reaction Ru(C2H5)Cp(CO)2* → Ru(cyclo[CCHCHCHCH])(C2H5)(CO)2* + H* on Ru(0001) precovered with 7.5 CO per nm², periodic surface cell of 1.59 square nanometres / harmonic transition-state theory on RPBE//rev-vdW-DF2 (remark: may be too fast, as any rise to the separated fragments isn't counted; the reactant is unbound in this method, so this means little) / log10 of the forward rate constant in s⁻¹ (200 °C) 6.1 / log10 of the forward rate constant in s⁻¹ (300 °C) 7.2 / log10 of the forward rate constant in s⁻¹ (400 °C) 8.0
*SiF<sub>3</sub> → *SiF<sub>2</sub> + *F over Ir(100) / harmonic transition-state theory on RPBE//rev-vdW-DF2 / log10 of the forward rate constant in s⁻¹ (200 °C) -1.6 / log10 of the forward rate constant in s⁻¹ (300 °C) 0.9 / log10 of the forward rate constant in s⁻¹ (400 °C) 2.6 / log10 of the backward rate constant in s⁻¹ (300 °C, per site at unit coverages) 8.7
O<sub>2</sub>_ad → 2 O_ad on Rh(100) / harmonic transition-state theory on r²SCAN+rVV10//rev-vdW-DF2 (remark: the same calculation in rev-vdW-DF2 missed its lab check on barriers; it probably has a faster way to split; the saddle is mainly another motion than the bond's breaking) / log10 of the forward rate constant in s⁻¹ (200 °C) 12.1 / log10 of the forward rate constant in s⁻¹ (300 °C) 12.2 / log10 of the forward rate constant in s⁻¹ (400 °C) 12.2 / log10 of the backward rate constant in s⁻¹ (300 °C, per site at unit coverages) -12.4 / log10 of the reaction probability per collision from the gas (300 °C) 0.0
the reaction Al(N(CH3)2)Cl2* → AlCl2* + N(CH3)2* on Al-terminated NiAl(100) / harmonic transition-state theory on rev-vdW-DF2 (remark: this method missed its lab check on barriers) / log10 of the forward rate constant in s⁻¹ (200 °C) 5.0 / log10 of the forward rate constant in s⁻¹ (300 °C) 6.6 / log10 of the forward rate constant in s⁻¹ (400 °C) 7.7 / log10 of the backward rate constant in s⁻¹ (300 °C, per site at unit coverages) 8.3 / log10 of the reaction probability per collision from the gas (300 °C) 0.0